DFT results

K₂NbO₆Ta (Fm3̄m, No. 225) by DFT-PBEsol (remark: doubtful) -> directionally averaged hole effective mass (harmonic mean) 1.445 mₑ
hexagonal gadolinium(III) oxide by DFT-PBEsol -> directionally averaged hole effective mass (harmonic mean) 1.049 mₑ, highest zone-center phonon frequency of the computed cell 572.9 cm^-1, largest atomic spin magnetic moment 6.759 μB
C₅GeSi₆ (P31m, No. 157), uniaxial strain ε = +3% along [112̄0] by DFT-PBE -> directionally averaged hole effective mass (harmonic mean) 0.522 mₑ, ΔE vs. the undeformed cell 11.34 meV atom⁻¹, stress along the uniaxial loading direction (positive for tension) 10.27 GPa
O₃PbSn (Amm2, No. 38), -3.6% (001) biaxial strain by DFT-PBEsol -> directionally averaged hole effective mass (harmonic mean) 0.720 mₑ, ΔE vs. the undeformed cell 34.27 meV atom⁻¹, mean in-plane stress (negative in compression) -11.35 GPa
MoS₄W (C2/m, No. 12), P = 1.5 GPa by PBE+D3(BJ) -> directionally averaged hole effective mass (harmonic mean) 0.633 mₑ
pyrophanite (MnTiO3) (R-3), -1.5% biaxial strain in the (0001) plane by DFT-PBEsol -> directionally averaged hole effective mass (harmonic mean) 1.968 mₑ, largest atomic spin magnetic moment 4.106 μB, ΔE vs. the undeformed cell 5.522 meV atom⁻¹, mean in-plane stress (negative in compression) -5.255 GPa [experiment: unstrained MnTiO3 (trigonal, R-3): ordered moment = 4.55 μB (for Mn, 4.2 K)]
WSO6 (P4212) by DFT-PBE -> directionally averaged hole effective mass (harmonic mean) 0.823 mₑ
HfO₈SiSnTi (I4̄m2, No. 119) by DFT-PBE -> directionally averaged hole effective mass (harmonic mean) 1.463 mₑ